transition-state theory on rev-vdW-DF2//r2SCAN+rVV10 gives the reaction SiMe3(NHSiMe3) → C6H18NSi2* + H* (by C-H scission; SiMe3(NHSiMe3) = hexamethyldisilazane) on W(110) (clean surface) (10 Pa gas pressure, 1.13 nm² cell) (remark: this method missed its lab check on sticking probabilities) an Arrhenius parameter Ea for the rate constant from the adsorbed state at 250 °C of 0.18 eV, a common logarithm of the forward reaction rate coefficient (per second, from the adsorbed state) at 250 °C of 10.7, a log10 of the backward rate constant (s⁻¹) at 250 °C of -2.6 and a log10 of the probability of reaction per gas-surface collision at 250 °C of -1.9.

r2SCAN on HSE06 geometries predicts that an oxygen–gallium divacancy in monoclinic Ga2O3 (charge 0, spin 1/2, on the Ga site with 4 O at a mean 1.84 Å and the O site with 3 Ga at a mean 1.91 Å, about Cs symmetry, nucleus: Ga with 6 O at 1.96 to 2.03 Å, part of the defect, 3.67 Å from the atom with the most spin) has a ⁶⁹Ga quadrupolar coupling constant CQ of 18.1 MHz and an integrated spin magnetization in the atom's Voronoi volume of -0.001 electrons.

optB88-vdW//rev-vdW-DF2 predicts that CH3CHC(O)CHCCHC* + O* -> CH2CHC(O)CHCCHC* + OH* on Ru (0001) (remark: not checked against measurements) has a ΔE_rxn (species adsorbed separately) of 0.32 eV.

rev-vdW-DF2 gives O adatoms on the Al-terminated (110) surface of γ-TiAl (A = 1.37 nm²) (remark: not checked against measurements; lies above a mixture of thinner and denser layers in rev-vdW-DF2) an E_f per adsorbate at 2.2 nm⁻² (average, referenced to O2(g)) of -4.57 eV and an E_f per adsorbate at 4.4 nm⁻² (average, referenced to O2(g)) of -4.49 eV.

RPBE + dilute-defect thermodynamics with r2SCAN vibrations gives the Al self-interstitial in orthorhombic AlHf (space group Cmcm) (most favourable hollow-site position identified, excluding dumbbell configurations) (remark: not checked against measurements) a log10 ceq (per lattice site) at 400 °C, stoichiometric composition of -21.6, a log₁₀ of the thermal-equilibrium defect concentration per lattice site at 400 °C for an 0.2 at.% Al excess of -18.8 and a log₁₀ of the thermal-equilibrium defect concentration per lattice site at 400 °C for an 0.2 at.% Hf excess of -24.5.

ωB97M-V//ωB97X-D3(BJ) gives gaseous Ga(NHMe)3 (name: tris(methylamido)gallium) an ionization energy without geometry relaxation of 8.26 eV.

HSE06 on r2SCAN geometries gives a Ga atom (bonded to 5 O; to 4 O without the defect; 2.67 Å from the defect) at interstitial H (charge -1; as a hydroxyl; nearest metals Zn at 2.4 Å, Zn at 2.4 Å, Zn at 2.6 Å, Ga at 2.7 Å and Ga at 2.8 Å) in amorphous 1:3:6 indium-gallium-zinc oxide (remark: such values missed their lab check; a learned potential made the glass; metals trap two of the electrons, and in HSE06 such forms are almost never as stable as charge +1; includes a lasting rearrangement of the glass) a C_Q(⁷¹Ga) of -16.5 MHz.

DFT-PBEsol predicts that fcc Cu bicrystal with an asymmetric 52.2° Σ75 boundary (3 -4 0)∥(2 -11 10) and interstitial O at the boundary (96 sites prescreened with a machine-learned potential, this one at rank 3 from the most stable, 1.04 solute atoms per square nanometre) (remark: not checked against measurements; may depend on the cell's size) has a ΔE_seg (reference: solute at its most stable site in bulk Cu, negative = favourable) of -1.16 eV.

r2SCAN-D4/SMD//B3LYP-D4 predicts that oxidation by aqueous peracetic acid (PAA) of the Si-H bond in silicon modeled as a Si(SiH3)(OH)2-H cluster (3 extra explicit H2O, [etchant] = 1 M, multistep oxidation pathway) (remark: this method missed its lab check; in ωB97M-V/SMD it lies below a neighboring minimum, so is no barrier from that side) has a G(TS2) − G(separated reactants) for H transfer at 25 °C of 34.5 kJ mol⁻¹.

ωB97M-V//ωB97X-D3(BJ) gives the product complex of the gas-phase ligand exchange Rh(acac)(cod) + BH3 → RhH(cod) + BH2OC(CH3)(CHC(CH3)(O)) (singlet; acac: acetylacetonate, cod: 1,5-cyclooctadiene) (remark: not checked against measurements) a H(298 K) − ΣH(free reactants, 298 K) of -111.6 kJ mol⁻¹.

HSE06 on r2SCAN geometries predicts that a Zn atom (bonded to 5 O; 3.82 Å from the defect) at interstitial H (charge -1; as H on metal; nearest metals In at 1.9 Å, In at 1.9 Å, Ga at 2.8 Å, Ga at 2.8 Å and Zn at 3.2 Å) in a-InGaZnO4 (remark: such values missed their lab check; a learned potential made the glass; usually not the lowest form at this charge; includes a lasting rearrangement of the glass) has a ⁶⁷Zn C_Q of 18.5 MHz.

RPBE//rev-vdW-DF2 gives the reaction TiF4* + Si* → TiF3* + SiF* on Si-terminated C54-TiSi2(111) precovered with 8.8 Si per nm² (A = 1.36 nm²) (remark: this method puts whole depositions too far uphill) a ΔE_rxn (species adsorbed separately) of 0.13 eV.